{"compound": "urea phase IV (CH₄N₂O)", "system": "at 0.5 GPa", "method": "RS-DDH", "theoretical E_g [eV]": 9.0}
{"compound": "tetragonal MgCo₂Sn", "space_group": "#123", "method": "HSE06", "theoretical E_g [eV]": 0.0}
{"compound": "rhombohedral MgLa₂SiSe₆", "space_group": "#148", "method": "r2SCANh", "theoretical E_g [eV]": 1.4}
{"compound": "tetragonal Ta₄Os₂NiPdSn₄", "space_group": "#82", "method": "r²SCAN", "theoretical E_g [eV]": 0.6}
{"compound": "tetragonal TiNbSb", "space_group": "#107", "method": "r2SCAN+rVV10", "theoretical E_g [eV]": 0.0}
{"compound": "AlMo", "space_group": "C2/m", "method": "HSE06", "theoretical E_g [eV]": 0.0}
{"compound": "monoclinic ZrTi₂WC₄", "space_group": "#12", "method": "HISS", "theoretical E_g [eV]": 0.0}
{"compound": "Pt6In", "space_group": "R-3", "method": "HSE06", "theoretical E_g [eV]": 0.0}